Ta₂W₃N₅ (space group Amm2, orthorhombic), external pressure of 2.5 GPa by PET-OMat-S (machine-learned potential) -> volume 10.5 Å³ per atom